Calculated properties

the Si(OSiH3)3-NHSiH3 + H2PO4⁻ reaction in water (Si–N cleavage, silicon oxynitride cluster model) (3 further explicit waters, etchant at 1 mol/L, associative path) was studied in ωB97M-V/SMD//B3LYP-D4 (remark: this method missed its lab check; ωB97M-V's Si-N barriers are far below those from measured etch rates), where its gas-phase electronic term ΔE‡_gas of the Gibbs energy of activation at 25 °C equals -84.7 kJ/mol, its implicit-solvent correction to the activation free energy at 25 °C equals 75.5 kJ/mol, its ΔZPE‡ at 25 °C equals 6.1 kJ/mol, its thermal enthalpy component of the free energy barrier at 25 °C equals -6.4 kJ/mol and its entropic contribution (−TΔS‡) to the Gibbs free energy of activation at 25 °C equals 74.7 kJ/mol.
SiCl2* dissociation to SiCl* + Cl* at the (100) surface of rhodium was studied in r2SCAN+rVV10//rev-vdW-DF2 (remark: the same calculation in rev-vdW-DF2 missed its lab check; the saddle is mainly another motion than the bond's breaking), where its activation energy (E_a) relative to the adsorbed reactant state equals 0.16 eV and its transition-state energy relative to the gas-phase reactant equals -4.05 eV.
Within HSE06, O vacancy decorated with 2 F atoms near the amorphous HfO2/amorphous InGa3Zn2O8 interface (2.0 Å into the amorphous HfO2 from interface 1) (remark: one site in one model; includes a wider rearrangement of the stack; a lower state of another sort isn't counted; a lower structure may be missing; not checked against measurements) is found to have a dissociation energy into 2 separate interstitial F atoms 4.0 Å into amorphous HfO2 (positive if bound), Fermi level at the valence band maximum of amorphous InGa3Zn2O8 of 3.74 eV and a binding energy (positive if bound) relative to 2 separate atoms of interstitial F 4.0 Å into the amorphous HfO2, Fermi level at mid-gap of amorphous InGa3Zn2O8 of 0.88 eV.
Within rev-vdW-DF2, dissociation of adsorbed SiHCl3 into SiCl3* and H* on Si-terminated MoSi2(112) (tetragonal phase) bearing 4.0 N(CH3)2 per nm² (1.24 nm² cell) (remark: this method missed its lab check on clean surfaces' barriers; the barrier may be too low, as DFT didn't follow the whole path) is found to have an activation energy (E_a) relative to the adsorbed reactant state of 0.99 eV and a transition-state energy relative to the gas-phase reactant of 0.67 eV.
The reaction Ga(CH3)2* + H* → GaCH3* + CH4(g) (elimination from an adsorbed fragment; the group's CH3 leaves with the other site's H) at two bonded surface atoms (Al-H and N-Ga(CH3)2) on otherwise clean AlN(10-10) (1.23 nm² cell) was studied in r2SCAN+rVV10 (remark: the surface rearranged as it relaxed), where its ΔZPE(E_a) from an intermediate state equals -0.07 eV and its zero-point vibrational contribution to the energy of reaction to the separated products equals 0.01 eV.
Within r²SCAN, substitutional S on the P site at the P-core 30° Shockley partial in GaP (F-43m) (Burgers vector 1/6⟨112⟩, line along ⟨110⟩, glide plane (111), core structure: glide set, with its core atoms paired along the line, one defect per 15.4 Å of line) is found to have a shortest bond length of S at the dislocation core in the -1 charge state of 2.31 Å, a Loewdin partial charge of the sulfur atom at the dislocation core, for overall defect charge -1 of -0.21 e, a distance r from the core center, most stable site, charge state -1 of 0.8 Å and an excess Voronoi volume, in the undecorated dislocation core, of the lowest-energy site for defect charge -1 of 1.3 %.
Within r2SCAN ΔSCF on r2SCAN+rVV10 geometries, a C atom (bonded to 3 H and C) of intact adsorbed acetic acid on fluorinated wurtzite ZnO(10-10), with 11.9 F per nm² (coverage 0.75 per nm²) (remark: its lab check passed, but had no case like this; the surface is metastable, as it has a lower form) is found to have a C 1s binding energy (referenced to the vacuum level of the adsorbate-free surface, calibrated to one measured line) of 291.50 eV.
Within r²SCAN, an H atom (neighbours In at 1.85 Å (which has 4 O), In at 2.09 Å (5 O); nearest O at 2.69 and 2.76 Å) at interstitial H (charge -1; as H on metal; nearest metals In at 1.8 Å, In at 2.1 Å, Zn at 3.0 Å, In at 3.1 Å and In at 3.4 Å) in In-Ga-Zn oxide (amorphous, 4:1:1 metal atomic ratio) (remark: such values missed their lab check, which had only other elements; a learned potential made the glass; usually not the lowest form at this charge) is found to have a quadrupolar coupling C_Q(²H) of 0.049 MHz and an electric field gradient asymmetry parameter of 0.29.
The Ag interstitial in ceria (CeO2) was studied in G0W0@r2SCAN + r2SCAN relaxation energies (remark: a lower state may be missing; less sure for a partly filled d or f shell; r2SCAN misplaces the host's 4f levels; the host's gap may be too narrow; not converged with the cell's size; not checked against measurements), where its (+/2+) level relative to the valence band maximum equals 0.65 eV.
Within ωB97M-V/SMD//B3LYP-D4, the Si-N bond-breaking reaction in wet etching of silicon nitride by aqueous H3PO4 plus H3O⁺ (cluster model Si(NH2)F2-NHSiH3) (3 further explicit waters, etchant at 1 mol/L, its parts already together, an alternative to the lowest path found, associative path) (remark: this method missed its lab check; ωB97M-V's Si-N barriers are far below those from measured etch rates) is found to have a ΔG‡(25 °C, largest rise from reactants or any earlier minimum) of 54.3 kJ/mol.
Within LAK on r2SCAN geometries, an O atom (bonded to 1 In, 1 Ga and 2 Zn at 1.98 to 2.19 Å) in amorphous In-Ga-Zn oxide (In:Ga:Zn = 2:1:2) (defect-free, quenched sample 5) (remark: such values missed their lab check; a learned potential made the glass) is found to have a ¹⁷O quadrupole coupling C_Q (eQV_zz/h) of 2.31 MHz.
An In atom (bonded to 6 O at 2.06 to 2.35 Å) in amorphous In-Ga-O with In:Ga = 3:1 (defect-free, quenched sample 7) was studied in LAK on r2SCAN geometries (remark: such values missed their lab check, which had only other elements; a learned potential made the glass), where its ¹¹⁵In nuclear quadrupole coupling constant (C_Q) equals 134 MHz.